Simulation summary

According to MS-B86bl, RhCoPd2As2 [P-4m2, no. 115] has a density of states within about 0.4 eV of the Fermi energy of 0.254 states/eV per atom.
At the DFT (LDA) level, La2Ni4GeSi3 [P-4m2, no. 115] shows a density of states within about 0.4 eV of the Fermi energy of 0.638 states/eV per atom.
According to DFT (LDA), Ca2VIr3 [P63/mmc] has a density of states within about 0.4 eV of the Fermi energy of 0.733 states/eV per atom.
At the MGGAC level, W2Mo5C7 [P-6m2, no. 187] shows a density of states within about 0.4 eV of the Fermi energy of 0.183 states/eV per atom.
At the DFT-HSE06 level, a neutral gallium-site vacancy (V_Ga) in MgPt2Ga [I4/mmm, no. 139] (32-site supercell) shows a density of states within about 0.4 eV of the Fermi energy of 0.181 states/eV per atom.
According to DFT-r2SCAN, an indium substitutional on germanium (In_Ge) (site 2 of 2) in Zn3Ga2Ge3N8 [Cmm2, no. 35] (1 in every 6 substituted) has a density of states within about 0.4 eV of the Fermi energy of 0.131 states/eV per atom.
According to DFT-HSE06, the (010) surface of SrPt2As2 [P21/c, no. 14] (thickness t = 8.9 Å) (remark: doubtful: the cells may differ in a second way, such as a distortion that only some of them made, so their differences needn't come from the stated change) has a density of states within about 0.4 eV of the Fermi energy of 0.346 states/eV per atom.
At the DFT (LDA) level, Au substituting for Sn in hexagonal Mn3Sn [P63/mmc] (1 in 6) shows a density of states within about 0.4 eV of the Fermi energy of 1.235 states/eV per atom, a spin polarization P close to the Fermi level of -32.37 %, a total spin moment per cell of 57.48 μ_B and a maximum local spin moment of 3.145 μ_B.